First-principles data

| formula | symmetry | theory | ΔE_f [eV atom⁻¹] |
|---|---|---|---|
| Cu1 Mo1 Zn1 | P4mm | HSE06 hybrid DFT | 0.17 |
| Pt1 Ti1 | Cmcm | DFT (PBEsol) | -0.92 |